Calculated properties

Calculations on the (Ca_Ga–In_Ga) defect complex in hexagonal gallium nitride (charge +1, spin 1, about Cs symmetry, nucleus: Ga with 4 N at 1.92 to 1.96 Å, 1.96 Å from the atom with the most spin, mean of 2 alike) with DD-PBE0 on HSE06 geometries yield a nuclear quadrupole coupling constant (NQCC) of gallium-69 of 20.1 MHz and an integrated spin magnetization in the atom's Voronoi volume of -0.007 electrons.